First-principles data

| formula | system | method | remark | Co 2p3/2 CLS relative to the substrate component [eV] |
|---|---|---|---|---|
| pristine cobalt (0001) substrate | surface Co atom (bonded to 9 Co, and to Cl of the adsorbate; 0.1 Å above the adsorbate-free surface's top heavy atom; one of 6 alike) beside reacted MoCl5 (split into Cl4Mo (on Co) and Cl (on Co)), coverage 1.19 per nm² | PBEsol ΔSCF on r2SCAN+rVV10 geometries | its lab check passed, but had no case like this; other products may be lower; about the mean of a spin-split line | -0.24 |